First-principles data

Compound	Functional	Remark	Valence offset (film less substrate) [eV]	Conduction offset (film less substrate) [eV]
F-43m NbFeSb(110) on I-42d CuInSe2(101), fit 2	r2SCAN+rVV10 with HSE06 band edges	-	0.0345	0.549
ZnSiN₂(010) [Pna2₁] deposited on YScO₃(110) [Pnma]	r2SCAN+rVV10 with HSE06 band edges	-	1.34	-0.0876
CrCl₃(0001) [R3̄] deposited on LiNbO₂(0001) [P6₃/mmc]	r2SCAN+rVV10 with HSE06 band edges	-	-2.94	-1.38
AlN(101̄0) [P6₃mc] deposited on K₂PtS₂(011) [Immm]	r2SCAN+rVV10 with HSE06 band edges	-	-1.17	2.07
P63mc CdS(10-10) on Cmcm DyCl3(001)	r2SCAN+rVV10 with HSE06 band edges	4f levels left out	1.55	-1.04
Ba₂CaWO₆(001) [I4/m] deposited on Li₃NbO₄(100) [I4̄3m]	r2SCAN+rVV10 with HSE06 band edges	-	0.404	-0.835
Zn₃P₂(100) [P4₂/nmc] deposited on ZnSnP₂(110) [I4̄2d]	r2SCAN+rVV10 with HSE06 band edges	-	0.466	-0.0798
MgTe₂O₅(110) [Pbcn] deposited on CuInSe₂(101) [I4̄2d]	r2SCAN+rVV10 with HSE06 band edges	-	-1.25	1.28
NbBO₄(110) [I4₁/amd] deposited on Al₂O₃(011̄2) [R3̄c]	r2SCAN+rVV10 with HSE06 band edges	-	0.287	-3.61
BeSe(110) [F4̄3m] deposited on Ge(111) [Fd3̄m]	r2SCAN+rVV10 with HSE06 band edges	-	-1.68	0.989
GaAs(111)B [F4̄3m] deposited on SrZn₂P₂(0001) [P3̄m1]	r2SCAN+rVV10 with HSE06 band edges	-	-0.149	-0.289
K₃Sb(101̄0) [P6₃/mmc] deposited on Cu₂O(111) [Pn3̄m], lattice match 2	r2SCAN+rVV10 with HSE06 band edges	-	-0.248	-1.33